Computed values

r2SCAN run on metal-to-metal interface of bcc W(110) with an interfacial H dose of 3.5 × 10¹⁴ at/cm², listed from the bottom up, close-packed rows parallel (remark: an idealized interface) finished: average Bader charge of H atoms in the interlayer = -0.59 e, minimum H-W distance = 1.84 angstrom
r2SCAN run on L12-Al3Sc(111)/H (8.1 nm⁻²)/L12-Al3Sc(111) stack, listed from the bottom up, close-packed rows parallel, the two leads aligned (remark: an idealized interface; a lower structure may exist) finished: average Bader charge of H atoms in the interlayer = -0.98 e, minimum H-Al distance = 1.80 angstrom, minimum H-Sc distance = 1.86 angstrom